Simulation summary

Sn3Si5C8 in #156 | DFT-HSE06 | calculated band gap 0.0 eV
C6H8N2O2 in P21/c, -1% biaxial strain in the (010) plane | r2SCAN+D3(BJ) | calculated band gap 2.4 eV
WIr3 in #221 | DFT-HSE06 | calculated band gap 0.0 eV
MoC in #194 | GW (G₀W₀@PBE) | calculated band gap 0.0 eV; vs lab value: MoC (phase not stated): band gap 0 eV (a metal, no gap)
Cu5Al6 in #71 | DFT-HSE06 | calculated band gap 0.0 eV
BaNiCu2 in #166 | r2SCAN+rVV10 | calculated band gap 0.0 eV
Cs4Se2TeS3 in Cc, P1 order with 62% unlike pairs | AM05 (remark: doubtful: a label or description may not fit the structure that was computed) | calculated band gap 0.9 eV
La3Te4 in I-43d, +2% uniaxial strain along [110] | optB88-vdW | calculated band gap 0.0 eV
TiNiCu2 in #11, (001) in-plane biaxial strain of +1% | DFT-HSE06 | calculated band gap 0.0 eV
Ta2W3Ga in #65, using the Ta2W3Sn cell parameters | DFT-PBEsol | calculated band gap 0.0 eV
NaAlSe2 in #122, +1.6% [110] uniaxial strain, lateral dimensions fixed | DFT-PBEsol | calculated band gap 2.5 eV
Ni3Pt4Cu in P4/mmm, at 2.5 GPa | DFT-PBEsol | calculated band gap 0.0 eV